DFT results

According to r2SCAN, strontium bismuth niobium oxide (Sr2BiNbO6) (Pn-3, #201) has a mean electron mass of 0.96 electron masses. According to r²SCAN+rVV10 shifted to the HSE06 gap, RuRbHCl6 (P-1, #2) has a refractive index at long wavelengths of 2.10, an electronic permittivity of 4.39, a birefringence at long wavelengths of 0.273, a birefringence at 589 nm of 1.360, an onset of direct absorption at 1 per μm of 1.71 eV and a calculated onset above band gap of 0.05 eV. According to r2SCAN, YbB6 (ytterbium hexaboride) (Pm-3m, #221) has a permittivity at 633 nm (ε1) of 6.0 and a permittivity at 633 nm (ε2) of 2.7. At the r²SCAN+rVV10 level, BiEuCa2Na3Sb2 (Amm2, #38) shows a net moment of 0.78 μB per atom. According to r2SCAN, RuLaBN (P4/nmm, #129) has a volume of 14.0 Å³ per atom. At the r2SCAN level, europium scandium arsenide (EuScAs) (I4/mmm, #139) shows a states at the Fermi level of 0.55 per eV per atom. At the r2SCAN level, intermetallic TaAgAu (P4/nmm, #129) shows a nearest neighbours (Ag–Ag) of 2.86 Å, a nearest neighbours (Au–Au) of 2.86 Å and a nearest neighbours (Ta–Ta) of 2.86 Å. According to r2SCAN, Cs2KCdF5 (Immm) has an energy of formation of -2.73 eV per atom.